formula & space group & method & remark & bulk/shear modulus ratio & longitudinal elastic wave velocity (v$_{l}$) [km s⁻¹] & transverse sound velocity [km s⁻¹] & Debye sound velocity v$_{D}$ [km s⁻¹] & T$_{D}$ [K] & minimum lattice thermal conductivity [W/(m·K)] \\
\hline
Ti$_{2}$Mn$_{4}$Al$_{3}$C$_{3}$ & #15 & r²SCAN & metallic, and in good metals electrons carry most of the heat & 1.20 & 7.28 & 4.58 & 5.04 & 657 & 1.8 \\
Sc$_{2}$AuSi & #38 & r²SCAN & metallic, and in good metals electrons carry most of the heat & 1.87 & 5.17 & 2.89 & 3.21 & 355 & 0.84 \\
RbRuF$_{6}$ & #166 & r²SCAN & - & 2.28 & 2.81 & 1.48 & 1.65 & 195 & 0.50 \\
HfIrPdAl & #216 & r²SCAN & metallic, and in good metals electrons carry most of the heat & 5.91 & 4.32 & 1.61 & 1.82 & 216 & 0.66 \\